Simulation summary

tetragonal TiAlN2 (I41/amd), interstitial Fe (Fe_i) diffusion, chemically ordered alloy / optB86b-vdW on r²SCAN geometries (remark: not checked against measurements) / migration barrier (along [100]): 0.89 eV / migration barrier (in all three dimensions): 1.06 eV / solution energy at the highest saddle (against bulk Fe): 7.43 eV
non-crystalline Ga-Zn oxide of metal composition Ga:Zn = 2:1, Ga atom (bonded to 4 O; 3.01 Å from the defect) at interstitial H (charge -1; as a hydroxyl; nearest metals Ga at 2.5 Å, Zn at 2.5 Å, Zn at 2.5 Å, Ga at 3.0 Å and Ga at 3.0 Å) / LAK on r²SCAN geometries (remark: such values missed their lab check; a learned potential made the glass; metals trap two of the electrons; includes a lasting rearrangement of the glass) / quadrupole coupling C_Q of ⁷¹Ga: -13.8 MHz
monoclinic InGaZnO4 (indium gallium zinc oxide) (P2/m), v_In-N_O complex, Ga and Zn ordered in rows, charge -1, spin 1/2, on the In site with 6 O at a mean 2.19 Å and the O site with 1 Ga and 3 In at a mean 2.15 Å, about C1 symmetry, nucleus: O with 1 N at 1.35 Å, 1 Zn at 2.10 Å and 1 In at 2.31 Å, part of the defect, 1.35 Å from the atom with the most spin / r²SCAN on HSE06 geometries (remark: this charge is never the stable one) / quadrupole coupling eQVzz/h of ¹⁷O: -11.5 MHz / net spin on the atom (in its Voronoi cell): 0.253 electrons
ZrO2:Sc,Mo (6.25 and 3.12 cat%, respectively) in the monoclinic P21/c phase, 0 GPa, Zr29Sc2MoO64 quasirandom supercell, single configuration / HSE06 on r²SCAN+rVV10 geometries (remark: not checked against measurements) / highest filled level relative to the polar Pca21 phase's (aligned at the anions): 0.00 eV / lowest empty level relative to the polar Pca21 phase's (aligned at the anions): -0.12 eV